| formula | case | method | remark | result |
|---|---|---|---|---|
| amorphous Ga-Zn-O with Ga:Zn = 1:2 | O atom (bonded to 1 Ga and 2 Zn at 1.83 to 1.90 Å), defect-free, quenched sample 6 | HSE06 on r2SCAN geometries | such values missed their lab check; a learned potential made the glass | quadrupole coupling C_Q of ¹⁷O 4.64 MHz |
| amorphous In-Ga-O with In:Ga = 1:2 | O atom (bonded to 4 In; 3.46 Å from the defect) at an O vacancy holding one H (charge -1; as H on metal; the missing O was bonded to 2 In and 2 Ga; nearest metals In at 1.8 Å, Ga at 2.0 Å, In at 2.1 Å, Ga at 2.5 Å and Ga at 3.7 Å) | HSE06 on r2SCAN geometries | such values missed their lab check; a learned potential made the glass; metals trap two of the electrons, and in HSE06 such forms are almost never as stable as charge +1 | quadrupole coupling C_Q of ¹⁷O -3.45 MHz |
| amorphous In-Zn oxide (In:Zn = 1:1) | O atom (bonded to 2 In and 1 Zn; 3.00 Å from the defect) at an O vacancy holding one H (charge +1; as H on metal; the missing O was bonded to 1 In and 3 Zn; nearest metals In at 1.8 Å, Zn at 2.1 Å, Zn at 2.3 Å, Zn at 3.1 Å and Zn at 3.3 Å) | LAK on r2SCAN geometries | such values missed their lab check; a learned potential made the glass; includes a lasting rearrangement of the glass | quadrupole coupling C_Q of ¹⁷O 4.83 MHz |
| amorphous In-Ga-Zn oxide (In:Ga:Zn = 1:1:2) | O atom (bonded to 2 Ga and 2 Zn; 3.91 Å from the defect) at an O vacancy with one H 3.1 Å away (charge -1; as H on metal; the missing O was bonded to 2 Ga and 1 Zn; the metals nearest to the vacant site are In at 1.8 Å, Zn at 2.1 Å, Ga at 2.7 Å, In at 3.0 Å and Ga at 3.1 Å) | r²SCAN | such values missed their lab check; a learned potential made the glass; it may ionize in a larger cell; metals trap two of the electrons, and in HSE06 such forms are almost never as stable as charge +1 | quadrupole coupling C_Q of ¹⁷O -1.54 MHz; field-gradient asymmetry η 0.69 |
| amorphous In-Ga-Zn oxide (In:Ga:Zn = 10:1:1) | O atom (bonded to 3 In and 1 Zn at 2.02 to 2.25 Å), defect-free, quenched sample 5 | HSE06 on r2SCAN geometries | such values missed their lab check; a learned potential made the glass; the sign means little, as η is near 1 | quadrupole coupling C_Q of ¹⁷O 2.20 MHz |
| amorphous Ga-Zn-O with Ga:Zn = 5:1 | O atom (bonded to 2 Ga and 2 Zn at 1.83 to 2.22 Å), defect-free, quenched sample 3 | r²SCAN | such values missed their lab check; a learned potential made the glass; the sign means little, as η is near 1 | quadrupole coupling C_Q of ¹⁷O -3.32 MHz; field-gradient asymmetry η 0.99 |
| amorphous InGaZnO_x (In/Ga/Zn molar ratio 3/2/1) | O atom (bonded to 3 In and 1 Ga; 3.46 Å from the defect) at interstitial H (charge -1; as H on metal; nearest metals In at 1.8 Å, In at 1.9 Å, In at 2.7 Å, In at 3.0 Å and Zn at 3.2 Å) | r²SCAN | such values missed their lab check; a learned potential made the glass; usually not the lowest form at this charge | quadrupole coupling C_Q of ¹⁷O 2.40 MHz; field-gradient asymmetry η 0.04 |
| amorphous Ga-Zn-O with Ga:Zn = 1:5 | O atom (bonded to 1 Ga and 3 Zn at 1.88 to 2.16 Å), defect-free, quenched sample 5 | HSE06 on r2SCAN geometries | such values missed their lab check; a learned potential made the glass | quadrupole coupling C_Q of ¹⁷O 4.20 MHz |